When a Cl atom (bonded to In, and to Hf of the surface; one of 2 alike) of intact adsorbed InCl3 on HfO2(-111) (monoclinic, hydroxylated, 2.3 terminal OH nm⁻² + 2.3 bridging OH nm⁻²) (surface coverage 0.76 nm⁻²) is calculated with HSE06 ΔSCF on r2SCAN+rVV10 geometries (remark: not checked against measurements), the Cl 2p3/2 core-level shift (CLS) from the line of Cl bound to In in gas-phase InCl3 is -2.17 eV.